DFT results

With r2SCAN+rVV10, we obtain for NaH2Cl3 (P21/m) a formation energy of -1.11 eV per atom.